Calculated properties

Within r2SCAN, Mn₂NPd (space group R3̄m) is found to have an elastic shear modulus of 71.4 GPa, an elastic modulus (E) of 183 GPa, a negative ratio of transverse to axial strain of 0.28, a theoretical density of 7.83 g/cm3, an incompressibility K of 139 GPa and a universal anisotropy factor AU of 0.52.
Within r2SCAN, TiP-type hafnium monophosphide is found to have an elastic shear modulus of 90.4 GPa, an elastic modulus (E) of 227 GPa, a negative ratio of transverse to axial strain of 0.25, a theoretical density of 9.68 g/cm3, an incompressibility K of 152 GPa and a universal anisotropy factor AU of 0.68. In experiments on HfP (P63/mmc), the density is 9.78 g/cm³ (hexagonal, theoretical (X-ray) density).
CuGePd₂ (space group Cmcm) was studied in r2SCAN, where its elastic shear modulus equals 33.6 GPa, its elastic modulus (E) equals 94.2 GPa, its negative ratio of transverse to axial strain equals 0.40, its theoretical density equals 10.3 g/cm3, its incompressibility K equals 158 GPa and its universal anisotropy factor AU equals 0.90.
Cr₈Mo (space group I4/mmm) was studied in r2SCAN, where its elastic shear modulus equals 117 GPa, its elastic modulus (E) equals 264 GPa, its negative ratio of transverse to axial strain equals 0.12, its theoretical density equals 7.13 g/cm3, its incompressibility K equals 117 GPa and its universal anisotropy factor AU equals 0.19.
AlCrO₆Sn (space group P4₂nm) was studied in r²SCAN+U, where its elastic shear modulus equals 117 GPa, its elastic modulus (E) equals 298 GPa, its negative ratio of transverse to axial strain equals 0.28, its theoretical density equals 5.39 g/cm3, its incompressibility K equals 221 GPa and its universal anisotropy factor AU equals 1.1.
Ag₂Mg₃Y₂ (space group C2/m) was studied in r2SCAN, where its elastic shear modulus equals 25.8 GPa, its elastic modulus (E) equals 67.4 GPa, its negative ratio of transverse to axial strain equals 0.30, its theoretical density equals 4.75 g/cm3, its incompressibility K equals 57.1 GPa and its universal anisotropy factor AU equals 0.75.
Within r2SCAN, lanthanum magnesium borate (LaMgB₅O₁₀) (space group P2₁/c) is found to have an elastic shear modulus of 79.6 GPa, an elastic modulus (E) of 204 GPa, a negative ratio of transverse to axial strain of 0.28, a theoretical density of 3.94 g/cm3, an incompressibility K of 152 GPa and a universal anisotropy factor AU of 0.61.
Within r2SCAN, Pd8Si2Bi (space group C2/m) is found to have an elastic shear modulus of 42.9 GPa, an elastic modulus (E) of 117 GPa, a negative ratio of transverse to axial strain of 0.37, a theoretical density of 10.7 g/cm3, an incompressibility K of 145 GPa and a universal anisotropy factor AU of 1.3.
Within r2SCAN, SrNi2P4 (space group I4/mmm) is found to have an elastic shear modulus of 49.3 GPa, an elastic modulus (E) of 129 GPa, a negative ratio of transverse to axial strain of 0.31, a theoretical density of 4.62 g/cm3, an incompressibility K of 111 GPa and a universal anisotropy factor AU of 0.05.
Pd₄Sb₃Sr₂Y (space group P4̄m2) was studied in r2SCAN, where its elastic shear modulus equals 20.1 GPa, its elastic modulus (E) equals 55.6 GPa, its negative ratio of transverse to axial strain equals 0.38, its theoretical density equals 7.32 g/cm3, its incompressibility K equals 77.4 GPa and its universal anisotropy factor AU equals 1.1.
Within r²SCAN+rVV10, C₁₂H₁₀Cl₂Cu₂N₂ (space group P2₁/c) is found to have an elastic shear modulus of 5.9 GPa, an elastic modulus (E) of 15.9 GPa, a negative ratio of transverse to axial strain of 0.36, a theoretical density of 2.19 g/cm3, an incompressibility K of 17.9 GPa and a universal anisotropy factor AU of 2.7.
Y4ZnPSe2 (space group P2/m) was studied in r2SCAN, where its elastic shear modulus equals 37.3 GPa, its elastic modulus (E) equals 96.0 GPa, its negative ratio of transverse to axial strain equals 0.29, its theoretical density equals 5.28 g/cm3, its incompressibility K equals 74.4 GPa and its universal anisotropy factor AU equals 1.8.
InLa₃Mg₂ (space group P4/mmm) was studied in r2SCAN, where its elastic shear modulus equals 18.3 GPa, its elastic modulus (E) equals 46.9 GPa, its negative ratio of transverse to axial strain equals 0.28, its theoretical density equals 5.11 g/cm3, its incompressibility K equals 35.0 GPa and its universal anisotropy factor AU equals 3.8.
Within r2SCAN, CuSe₄Zn₃ (space group P4̄3m) is found to have an elastic shear modulus of 21.5 GPa, an elastic modulus (E) of 58.2 GPa, a negative ratio of transverse to axial strain of 0.35, a theoretical density of 5.41 g/cm3, an incompressibility K of 65.9 GPa and a universal anisotropy factor AU of 1.0.
Ba3La2YTe6 (space group C2/m) was studied in r²SCAN+rVV10, where its elastic shear modulus equals 24.7 GPa, its elastic modulus (E) equals 62.9 GPa, its negative ratio of transverse to axial strain equals 0.27, its theoretical density equals 5.82 g/cm3, its incompressibility K equals 46.0 GPa and its universal anisotropy factor AU equals 2.5.
Within r2SCAN, Co₇Ga₃ (space group C2/m) is found to have an elastic shear modulus of 89.0 GPa, an elastic modulus (E) of 230 GPa, a negative ratio of transverse to axial strain of 0.29, a theoretical density of 8.93 g/cm3, an incompressibility K of 184 GPa and a universal anisotropy factor AU of 1.3.